Simulation summary

compound & case & functional & remark & activation barrier (from the adsorbed state) [eV] & transition-state energy (relative to the separated reactants) [eV] & reverse barrier (from the adsorbed products) [eV] \\
\hline
tetragonal α-cristobalite SiO$_{2}$(101), 2.4 OSiMe3 nm⁻² plus 2.4 OH nm⁻² & reaction O-H* + AlMe3 → O-AlMe2* + CH4 (first ligand exchange), calculated in a cell of 1.63 square nanometers & HSE06-D3(BJ)//r²SCAN+rVV10 with a ωB97M-V cluster correction & r2SCAN+rVV10 missed its lab check on barriers & 0.64 & -0.33 & 1.68 \\